Formula & Symmetry & Case & Functional & Remark & Result \\
\hline
Rb₄Pd₃Ni₃S₈ & C2, no. 5 & +1% biaxial strain in the (001) plane & DFT-PBEsol & doubtful & directionally averaged hole effective mass (harmonic mean) 3.490 m₀ \\
Ag₃Bi₂SbSe₆ & P-3m1, no. 164 & - & DFT (r2SCAN) & doubtful: the gap is so narrow that the bands may be inverted & directionally averaged hole effective mass (harmonic mean) 0.232 m₀ \\
Y₂Sc₄InN₇ & Cm, no. 8 & -2.25% uniaxial strain along [100] & mBJ & - & directionally averaged hole effective mass (harmonic mean) 0.655 m₀ \\
KScTi₂O₆ & Amm2, no. 38 & - & DFT-PBEsol & - & directionally averaged hole effective mass (harmonic mean) 1.622 m₀ \\
ordered In₀.₂₅Ga₀.₇₅P & P3m1, no. 156 & - & DFT-PBEsol & - & directionally averaged hole effective mass (harmonic mean) 0.258 m₀ \\
cubic Li₃Bi & - & -2.25% uniaxial strain along [111], other dimensions held & DFT (r2SCAN) & - & directionally averaged hole effective mass (harmonic mean) 0.219 m₀; E_strain 2.841 meV atom⁻¹; longitudinal stress in uniaxial tension (+) or compression (−) -2.146 GPa \\
GaS & R-3m, no. 166 & - & PBE+D3(BJ) & - & directionally averaged hole effective mass (harmonic mean) 0.375 m₀ \\
CdInAlO4 & R3m & - & r²SCAN+D4 & doubtful: the differences between the cells may be largely numerical noise or rounding & directionally averaged hole effective mass (harmonic mean) 2.734 m₀ \\